CsHg(NO3)Cl2 (P63/mmc, #194) was studied in DFT (r2SCAN), where its electron occupation of the 3p subshell per chlorine atom equals 5.6, its Cl 3p-band center vs. VBM (occupied states) equals -1.89 eV, its electron occupation of the 2p subshell per oxygen atom equals 4.5 and its O 2p-band center vs. VBM (occupied states) equals -2.89 eV. Within DFT (r2SCAN), Y3CoSn3 (C2/m, #12) is found to have a first-neighbor distance r(Co–Sn) of 2.61 Å, a closest Sn–Sn contact distance of 2.95 Å, a first-neighbor distance r(Y–Sn) of 3.05 Å and a first-neighbor distance r(Y–Co) of 3.11 Å. Zn2GeSiAs4 (I-4) was studied in DFT (r2SCAN), where its mn* parallel to the (001) plane equals 0.20 mₑ and its electron effective mass along the c axis equals 0.18 mₑ. Within DFT (r2SCAN), MgPt2Zn3Si2 (P3m1, #156) is found to have a first-neighbor distance r(Pt–Si) of 2.42 Å, a first-neighbor distance r(Pt–Zn) of 2.61 Å, a first-neighbor distance r(Mg–Pt) of 2.70 Å and a first-neighbor distance r(Zn–Si) of 2.72 Å.